{"formula": "O-atom loss on electron ionization of gaseous PO₂Br (products: POBr⁺ + O + 2 e⁻)", "xc": "ωB97M-V//ωB97X-D3(BJ)", "remark": "not checked against measurements", "Eth (thermochemical, 0 K) [eV]": 15.51}
{"formula": "otherwise clean Si(001)-2×1", "case": "reaction BH* → B* + H* (decomposition of an adsorbed fragment; the group's H moves to a surface Si atom that is two bonds from its site) bridging the two atoms of one dimer (Si and Si), 2.36 nm² cell", "xc": "HSE06-D3(BJ)//r2SCAN+rVV10", "remark": "not checked against measurements", "reaction energy ΔE [eV]": 0.73}
{"formula": "gaseous NbOCl2⁺", "case": "singlet, cation of: dichlorooxoniobium", "xc": "ωB97X-D3(BJ)", "internuclear separation R(Nb–O) [Å]": 1.645, "r(Nb-Cl) (center to ligand) [Å]": 2.207, "Cl–Nb–Cl valence angle [degrees]": 110, "θ_Cl-Nb-O [degrees]": 107}
{"formula": "cyclo[C(C(CH2)2)CHCHC(CH3)CHCH] adsorbed on Ru(10-15)", "xc": "r2SCAN+rVV10//rev-vdW-DF2", "remark": "the same calculation in rev-vdW-DF2 missed its lab check", "formation energy referenced to gas-phase CH₄ and H₂ [eV]": 7.06}
{"formula": "substitutional fluorine impurity (F_O) in an amorphous oxide of In and Zn in the atomic ratio 1:2", "case": "EF = CBM, chemical-potential references ½F₂, ½O₂", "xc": "HSE06 (relaxed in HSE06)", "remark": "a learned potential made the glass; not checked against measurements; the sites that gave a value needn't be typical; some sites trap no further electrons; some of its traps are shallow in r2SCAN, and may ionise in a larger cell", "standard deviation of the formation energy over sites, charge state -1 [eV]": 0.61}
{"formula": "amorphous In-Ga-Zn oxide (In:Ga:Zn = 5:1:3)", "case": "O atom (bonded to 1 In, 1 Ga and 2 Zn; 2.97 Å from the defect) at interstitial H (charge +1; as a hydroxyl; nearest metals Zn at 2.3 Å, Zn at 2.6 Å, In at 2.6 Å, In at 2.6 Å and Ga at 2.8 Å)", "xc": "LAK on r2SCAN geometries", "remark": "such values missed their lab check; a learned potential made the glass", "¹⁷O NMR quadrupolar coupling parameter C_Q [MHz]": -1.72}
{"formula": "Ge-substituted 4H-SiC (P63mc, dopant concentration 7.6×10²⁰ cm⁻³, 1.56% of C positions)", "case": "periodic array of neutral dopants, site beside 4 Si (quasi-cubic), at the undoped r2SCAN lattice, site symmetry 3m", "xc": "r2SCAN meta-GGA", "remark": "not checked against measurements; another form is close in energy, and other methods may prefer it", "avg. NN bond length at the Ge atom [Å]": 2.160, "minimum nearest-neighbour distance of Ge [Å]": 2.160, "longest bond length around Ge [Å]": 2.161, "displacement of the Ge atom from its ideal lattice site [Å]": 0.03, "mean radius R1 of the replaced atom's first coordination shell in the dopant-free host [Å]": 1.887, "direction-averaged linear strain of the lattice at zero stress [%]": 0.423}
{"formula": "tetragonal (P42/nmc) ZrO2 with Y on 12.5% of the cation sites and Mo on 6.25% of the cation sites", "case": "stress-free, one quasi-random Zr26Y4Mo2O64 cell", "xc": "r2SCAN+rVV10", "remark": "the tetragonal cell is distorted, and is tetragonal only on average", "average Born effective charge of Y [e]": 4.02, "average Born effective charge of Zr [e]": 5.47, "average Born effective charge of Mo [e]": 5.96, "average Born effective charge of O [e]": -2.66}
{"formula": "gaseous Fe(CO)", "case": "name: carbonyliron", "xc": "ωB97M-V//ωB97X-D3(BJ)", "remark": "unsure, as CCSD(T) disagrees; a ground state's spin is unsure; the neutral has a lower form", "adiabatic IP [eV]": 6.30}
{"formula": "4H-silicon carbide", "case": "complex formed by an oxygen substitutional on carbon and an oxygen substitutional on carbon, 4H polytype, charge 0, on the C site with 4 Si at 1.88 to 1.90 Å, atom: O with 3 Si at 1.78 to 1.88 Å, part of the defect", "xc": "PBEsol ΔSCF on r2SCAN geometries", "remark": "such values missed their lab check", "ΔEB(O 1s) relative to O_C (q = +2) [eV]": -1.22}
{"formula": "a free-standing (101) film of 8 cation layers cut from polar orthorhombic (Pca21) ZrO2", "case": "polar axis c, with 1 × (3 O replaced by 2 N) on each face per 37 Å² cell, faces named by its polarization as cut", "xc": "PBEsol on r2SCAN+rVV10 geometries", "remark": "not checked against measurements; the film left that phase as it relaxed, and what it became depends on the search", "slab excess energy over the bulk crystal and isolated NH₃ and H₂O at 0 K, divided by the combined area of both faces [J/m2]": 3.348, "excess energy over the bulk monoclinic (P21/c) polymorph and free NH₃ and H₂O molecules at 0 K [meV per cation]": 1020.8, "formation energy from the clean slab per 2 N substituted for 3 O (NH₃ consumed, H₂O released, negative if exothermic) [eV]": 3.620, "vacuum level difference between the polar faces (positive minus negative) [eV]": -0.04}
{"formula": "bare AlN (101̄0) substrate", "case": "C atom (bonded to 3 H and N; C-N 1.50 Å; one of 4 alike) of intact adsorbed SiH(NMe2)3, coverage 1.08 × 10¹⁴ cm⁻²", "xc": "PBEsol ΔSCF on r2SCAN+rVV10 geometries", "remark": "not checked against measurements; at best metastable, as a reacted form is lower", "C 1s core-level shift relative to C bonded to 3 H and N in gas-phase SiH(NMe2)3 [eV]": 0.20}
{"formula": "amorphous In-Ga-Zn oxide (In:Ga:Zn = 3:1:1)", "case": "O atom (bonded to 1 In, 1 Ga and 2 Zn; 3.83 Å from the defect) at interstitial H (charge -1; as H on metal; nearest metals In at 1.8 Å, Zn at 1.9 Å, Ga at 2.7 Å, In at 2.9 Å and In at 3.3 Å)", "xc": "LAK on r2SCAN geometries", "remark": "such values missed their lab check; a learned potential made the glass; usually not the lowest form at this charge; the sign means little, as η is near 1", "¹⁷O NMR quadrupolar coupling parameter C_Q [MHz]": -1.62}
{"formula": "a-InGaZnO₄", "case": "O atom (bonded to 1 In and 3 Zn; 3.26 Å from the defect) at interstitial H (charge -1; as H on metal; nearest metals In at 1.9 Å, Ga at 2.0 Å, Zn at 2.6 Å, Ga at 3.1 Å and Zn at 3.4 Å)", "xc": "HSE06 on r2SCAN geometries", "remark": "such values missed their lab check; a learned potential made the glass; usually not the lowest form at this charge", "¹⁷O NMR quadrupolar coupling parameter C_Q [MHz]": 1.30}
{"formula": "perovskite-phase SrTiO₃ with 1 yttrium substituted for titanium and 1 hydrogen interstitial for every 8 formula units", "case": "stress-free P1 cell, most stable ordering found, pseudocubic frame with a ≤ b ≤ c, single-domain state at 0 K, strain held fixed", "xc": "r2SCAN+rVV10 with PBEsol's Born charges and ε∞", "remark": "this method missed its lab check; the cell is polar, so this may be a frozen ferroelectric's response; omits the quantum motion that keeps real SrTiO3 non-polar", "average static dielectric constant": 64.2, "a-axis static dielectric constant": 68.9, "zero-frequency dielectric constant for E ∥ b": 89.2, "εc(0)": 34.5}
{"formula": "gallium-doped Al₀.₇₅Sc₀.₂₅N, rocksalt phase, doping level 50% of cation sites", "case": "relaxed lattice parameters and positions (zero stress), one Ga₂₄Sc₁₂Al₁₂N₄₈ SQS, no configurational averaging", "xc": "DFT-LDA", "remark": "the same calculation in r2SCAN+rVV10 missed its lab check", "energy relative to the wurtzite-type (B4) structure [meV per formula unit]": 327.7}
{"formula": "a regular Hf-O bond near the interface of amorphous HfO2 on amorphous In2O3", "case": "1.5 Å into the amorphous HfO2 from interface 2, total charge 0, reaction: among the atoms of Hf-O + H2, a step that breaks In-O, In-O, In-O, In-O, In-O, O-Hf and H-H and forms In-O, In-O, In-O, In-O, In-O, In-O, In-O, O-H and O-H", "xc": "r2SCAN meta-GGA", "remark": "one path at one site in one model; a more direct path may be much lower; an end point may not be fully relaxed; may include a change elsewhere in the stack; more than one step, with one saddle converged; the path dips below its end; only H's modes are counted; not checked against measurements", "ZPE(TS) − ZPE(initial state), H isotope [eV]": -0.017, "ΔZPE of the forward barrier for D [eV]": -0.012, "ZPE(transition state) − ZPE(final state) for hydrogen [eV]": -0.185, "ΔE_ZPE,rev (D) [eV]": -0.131, "zero-point energy correction to the reaction energy, with hydrogen [eV]": 0.168, "change in reaction energy due to zero-point energy, deuterated [eV]": 0.119}
{"formula": "amorphous HfOF2", "case": "reaction HfCl* + F* + HCl(g) → HfCl2* + HF(g) at a top Hf atom (originally bonded to 6 F), 1.39 nm² cell", "xc": "ωB97M-V//r2SCAN+rVV10", "remark": "not checked against measurements; one site of one small amorphous model", "reaction energy of the ligand uptake step [eV]": 0.12}
{"formula": "Cl_O in the Mo(110)/a-SiO₂/Mo(110) stack with 1.8 excess O per nm²", "case": "in amorphous SiO₂, 8.7 Å from the outermost electrode layer at interface 1, site with 2 Si nearest neighbours, areal density 8.9×10¹³ cm⁻²", "xc": "HSE06 hybrid DFT", "remark": "one site in one model; the defect moves or rebonds away from this site; includes a wider rearrangement of the stack; a lone defect's would differ; not checked against measurements", "formation energy with the electron reservoir at the electrode Fermi level and Cl₂ and O₂ molecules as the atomic reservoirs [eV]": 5.23}
{"formula": "W(110) without adsorbates", "case": "one impact of a neutral 50 eV Ar atom, incident perpendicular to a 0 K slab, targeted 0.1 Å from the uppermost W atom, undeflected path passing 0.10 Å from a top W atom and 1.48 Å from one 2.1 Å below the top, depths positive below and negative above the uppermost host atom", "xc": "r2SCAN molecular dynamics", "remark": "one trajectory, not a mean", "E_kin,slab(t = 27.1 fs) [eV]": 23.68, "E_kin,slab(t = 33.6 fs) [eV]": 23.41, "E_kin,slab(t = 39.7 fs) [eV]": 19.04, "E_kin,slab(t = 45.8 fs) [eV]": 14.79, "E_kin,slab(t = 51.8 fs) [eV]": 13.40, "E_kin,slab(t = 97.6 fs) [eV]": 9.85}
{"formula": "the gas-phase reaction GaH3(PMe3) → GaH3 + PMe3", "xc": "a collision-limit estimate on r2SCAN-D4//PBE0-D3(BJ)", "remark": "not checked against measurements", "upper-limit estimate of log10(k∞ / s⁻¹) at T = 200 °C": 4.8, "upper-limit estimate of log10(k∞ / s⁻¹) at T = 300 °C": 6.9, "upper-limit estimate of log10(k∞ / s⁻¹) at T = 400 °C": 8.4}
{"formula": "CaZn₂", "sg": "Imma", "case": "r2SCAN-optimized geometry with lattice parameters a < b < c", "xc": "r2SCAN meta-GGA", "Sharvin conductance per unit area through the (111) plane [×10¹⁵ S/m²]": 0.500}
{"formula": "surface dissociation step CH₃NCH* + * → CH₂NCH* + H* on Hf/N-terminated HfN(100)", "xc": "harmonic transition-state theory on r2SCAN+rVV10//rev-vdW-DF2", "remark": "the same calculation in rev-vdW-DF2 missed its lab check on barriers; the program warned about an electronic state", "base-10 logarithm of the forward reaction rate constant in s⁻¹ at 200 °C": 1.9, "base-10 logarithm of the forward reaction rate constant in s⁻¹ at 300 °C": 3.8, "base-10 logarithm of the forward reaction rate constant in s⁻¹ at 400 °C": 5.1, "log₁₀(k_−1/s⁻¹), reverse step, per site with θ = 1 for each reacting adsorbate, T = 300 °C": 5.4}
{"formula": "ethylbenzene adlayer on Mo(111)", "case": "1.2 nm² cell, PhEt: ethylbenzene", "xc": "r2SCAN+rVV10//rev-vdW-DF2", "remark": "not checked against measurements", "mean adsorption energy per adsorbate at 0.8 per nm² (negative values mean binding) [eV]": -2.38, "mean adsorption energy per adsorbate at 1.7 per nm² (negative values mean binding) [eV]": -2.23, "mean adsorption energy per adsorbate at 2.5 per nm² (negative values mean binding) [eV]": -2.09, "mean adsorption energy per adsorbate at 3.3 per nm² (negative values mean binding) [eV]": -1.54}